First-principles data

PET-MAD-S 1.6 (machine-learned potential) run on MoPd2 [R-3m] finished: ΔEf = 0.02 eV/atom